Calculated properties

Within PBEsol, Zr5AlPb2 (I4/mcm) is found to have an electronic DOS in a window of about ±0.4 eV centered on the Fermi energy of 0.964 states/eV per atom, a G_Hill of 55.89 GPa, a Young's modulus E in the Hill approximation of 143.5 GPa, an elastic stiffness coefficient c11 of 203.1 GPa, an elastic stiffness coefficient c12 of 86.89 GPa and an elastic stiffness coefficient c13 of 62.64 GPa.
Substitutional Ni on the Rh site in Hf2RhAl3 (R-3m) (1 in every 4 substituted) was studied in HSE06, where its electronic DOS in a window of about ±0.4 eV centered on the Fermi energy equals 0.520 states/eV per atom.
Within r2SCAN, substitutional Ge on the Sn site in ordered Fe2CoSn0.5Si0.5 (P-4m2) (12.5% Ge doping) is found to have an electronic DOS in a window of about ±0.4 eV centered on the Fermi energy of 0.628 states/eV per atom, a spin polarization near EF of -40.97 %, a cell spin magnetic moment of 96.65 μB and a largest single-site spin moment (m_max) of 2.954 μB.
Nb8Mn (I4/mmm) was studied in vdW-DF3-opt2, where its electronic DOS in a window of about ±0.4 eV centered on the Fermi energy equals 1.149 states/eV per atom.
Within r2SCAN, a neutral Ni monovacancy in CaNiCuSi2 (I-4m2) (pure-element reservoirs, 25-atom supercell) is found to have a defect formation enthalpy ΔHf of 1.7 eV.
Substitutional Cd on the Al site (6-fold site) in mullite-type Bi2Al4O9 (1 in every 8 substituted) was studied in HSE06 (remark: doubtful), where its calculated widest DOS gap near the Fermi level EF equals 3.523 eV, its cell spin magnetic moment equals 0.000 μB and its largest single-site spin moment (m_max) equals 0.000 μB.
Within PBEsol, CaZnGa3 (I-4m2) is found to have a mean atomic volume of 19 Å^3/atom.
Within SG4, Se substituting for Te (site 1 of 2) in YAgTe2O8 (I-4) (1 in 8) is found to have a calculated widest DOS gap near the Fermi level EF of 0.275 eV and a calculated highest occupied to lowest unoccupied eigenvalue gap of 0.275 eV.